DFT results

## NbMo2ReS8 [#156], (0001) biaxial strain, ε = +3%
rev-vdW-DF2 results
density of states within about 0.4 eV of the Fermi level: 0.384 states/eV per atom
spin polarisation near the Fermi level: 2.87 %
energy relative to the unstrained cell: 22.26 meV/atom
mean in-plane stress, positive in tension: 6.543 GPa

## FeCo$_3$S$_8$ [R-3, No. 148], under biaxial strain of +2% in the (0001) plane
DFT (LDA) results
density of states within about 0.4 eV of the Fermi level: 0.535 states/eV per atom
spin polarisation near the Fermi level: 33.47 %
largest spin moment on one atom: 0.757 μB

## Ta$_2$NbWCo$_{12}$ [I4/mmm, No. 139], under biaxial strain of -0.8% in the (001) plane
DFT-PBE results
density of states within about 0.4 eV of the Fermi level: 0.965 states/eV per atom

## delta-MoN [P63mc], +1% biaxial strain in the (0001) plane
DFT-PBE results
remark: doubtful: the average over energy may be far from the value at the Fermi level itself, and can even change the other way
density of states within about 0.4 eV of the Fermi level: 0.400 states/eV per atom

## TiV$_3$O$_8$ [P2/m, No. 10], -2.25% biaxial strain in (001), no Poisson relaxation
revPBE results
density of states within about 0.4 eV of the Fermi level: 0.398 states/eV per atom
spin polarisation near the Fermi level: 86.20 %
largest spin moment on one atom: 1.099 μB

## TaNb$_3$Se$_8$ [P2/m, No. 10], under biaxial strain of +1% in the (100) plane
DFT-PBEsol results
density of states within about 0.4 eV of the Fermi level: 0.643 states/eV per atom
energy relative to the unstrained cell: 1.798 meV/atom
mean in-plane stress, positive in tension: 1.454 GPa

## La$_4$FeCo$_3$Si$_4$ [I-42m, No. 121]
PW91 results
density of states within about 0.4 eV of the Fermi level: 0.626 states/eV per atom
spin polarisation near the Fermi level: 6.13 %
largest spin moment on one atom: 0.304 μB

## TaMo$_3$S$_8$ [P-6m2, No. 187]
GFN1-xTB (tight binding) results
remark: doubtful: it relaxed to a cell whose proportions differ from the given one's by over 8%
density of states within about 0.4 eV of the Fermi level: 0.218 states/eV per atom

## InCuO [C2/c, No. 15], at 10 GPa
DFT (LDA) results
remark: doubtful: the average over energy may be far from the value at the Fermi level itself, and can even change the other way
density of states within about 0.4 eV of the Fermi level: 0.201 states/eV per atom

## Pt$_3$NiCu$_8$ [Pmmm, No. 47], [100] axis strained uniaxially by +1.5%
r2SCAN+rVV10 results
density of states within about 0.4 eV of the Fermi level: 0.549 states/eV per atom

## TaSiC$_2$ [P3m1, No. 156], at 3 GPa
LAK results
density of states within about 0.4 eV of the Fermi level: 0.266 states/eV per atom

## TaWMo$_2$S$_8$ [Imm2, No. 44], under biaxial strain of +3.6% in the (010) plane
r2SCAN+D3(BJ) results
density of states within about 0.4 eV of the Fermi level: 0.192 states/eV per atom
energy relative to the unstrained cell: 40.06 meV/atom
mean in-plane stress, positive in tension: 9.210 GPa

## CuO (cupric oxide) [P4/nmm, No. 129]
rev-vdW-DF2 results
density of states within about 0.4 eV of the Fermi level: 0.484 states/eV per atom

## Ag$_3$CuNi$_2$Sn$_2$ [Pm, No. 6], under biaxial strain of -2% in the (001) plane
DFT-PBEsol results
density of states within about 0.4 eV of the Fermi level: 0.399 states/eV per atom
energy relative to the unstrained cell: 6.086 meV/atom
mean in-plane stress, positive in tension: -3.212 GPa

## Ga$_3$Al$_3$N$_5$P [Cm, No. 8], under biaxial strain of -1.5% in the (001) plane
PBE+D4 results
remark: doubtful
density of states within about 0.4 eV of the Fermi level: 0.021 states/eV per atom

## Au4Ag5Sn3 [P3m1]
PW91 results
density of states within about 0.4 eV of the Fermi level: 0.246 states/eV per atom

## Ta$_6$CAsN$_4$ [Pm, No. 6], +3% uniaxial deformation along [100], cell otherwise fixed
DFT-PBE results
density of states within about 0.4 eV of the Fermi level: 0.218 states/eV per atom
energy relative to the unstrained cell: 12.68 meV/atom
uniaxial stress, positive in tension: 10.23 GPa

## AgSbOTe [P3m1, No. 156]
DFT-PBEsol results
density of states within about 0.4 eV of the Fermi level: 0.404 states/eV per atom

## Fe$_9$PtPd$_2$ [P4/mmm, No. 123], +1% biaxial strain in (001), no Poisson relaxation
DFT-PBEsol results
density of states within about 0.4 eV of the Fermi level: 1.128 states/eV per atom
spin polarisation near the Fermi level: -52.02 %
largest spin moment on one atom: 2.691 μB
energy relative to the unstrained cell: 2.996 meV/atom
mean in-plane stress, positive in tension: 4.018 GPa

## HfZr$_4$S$_5$Se$_5$ [P3m1, No. 156], lattice fixed to that of HfTi$_4$S$_5$Se$_5$
DFT-PBE results
density of states within about 0.4 eV of the Fermi level: 0.188 states/eV per atom

## KW$_3$O$_9$ [P6mm, No. 183], [0001] axis strained uniaxially by +1.6%
DFT-PBE results
density of states within about 0.4 eV of the Fermi level: 0.130 states/eV per atom
energy relative to the unstrained cell: 5.482 meV/atom
uniaxial stress, positive in tension: 7.817 GPa

## HgSe$_2$ [Pa-3, No. 205]
DFT-r2SCAN results
density of states within about 0.4 eV of the Fermi level: 0.151 states/eV per atom

## In (indium) [R-3m, No. 166]
DFT-PBEsol results
density of states within about 0.4 eV of the Fermi level: 0.429 states/eV per atom
highest zone-centre vibration of the computed cell: 137.2 cm⁻¹

## HfZr2SiSe8 [R3m], at 4 GPa
DFT-PBE results
density of states within about 0.4 eV of the Fermi level: 0.413 states/eV per atom

## Nb$_3$Te$_4$ [P6$_3$/m, No. 176], +1.5% biaxial strain in (0001), no Poisson relaxation
DFT-PBE results
density of states within about 0.4 eV of the Fermi level: 0.437 states/eV per atom
energy relative to the unstrained cell: 3.517 meV/atom
mean in-plane stress, positive in tension: 1.691 GPa

## HfZrTi$_2$N$_4$ [Cccm, No. 66]
DFT-PBE results
density of states within about 0.4 eV of the Fermi level: 0.400 states/eV per atom
energy relative to the I-4m2 order: -6.541 meV/atom

## SnGeGaSb$_3$Se$_8$ [Pm, No. 6]
DFT (LDA) results
density of states within about 0.4 eV of the Fermi level: 0.281 states/eV per atom

## CoNi$_3$Si$_8$ [C2/m, No. 12], under biaxial strain of -2% in the (100) plane
DFT-PBEsol results
density of states within about 0.4 eV of the Fermi level: 0.191 states/eV per atom
energy relative to the unstrained cell: 11.52 meV/atom
mean in-plane stress, positive in tension: -7.315 GPa

## TiNb$_5$W$_2$C$_4$ [Pm, No. 6], [001] axis strained uniaxially by -0.8%
DFT-PBE results
density of states within about 0.4 eV of the Fermi level: 0.427 states/eV per atom

## TiSiC$_2$ [P3m1, No. 156], lattice fixed to that of TaSiC$_2$
SCAN results
density of states within about 0.4 eV of the Fermi level: 0.434 states/eV per atom

## CoCuAl [Pm]
PBE+D2 results
density of states within about 0.4 eV of the Fermi level: 0.835 states/eV per atom
spin polarisation near the Fermi level: -45.39 %
largest spin moment on one atom: 1.127 μB

## In6PAs2Sb3 [Cm]
r2SCAN+rVV10 results
density of states within about 0.4 eV of the Fermi level: 0.397 states/eV per atom